Computed values

crystal; space group; system; method; unit cell dimension a [Å]; cell length c [Å]; density [g/cc]; mean distance to the closest neighbouring atom [Å]; minimum first-shell coordination distance d_min of Ni [Å]; longest center-to-vertex distance in the Ni coordination polyhedron [Å]
Fe₆PtPdNi₂; P4mm; -3% equibiaxial strain in (001); DFT-PBEsol; 2.570; 18.10; 10.47; 2.513; 2.464; 2.570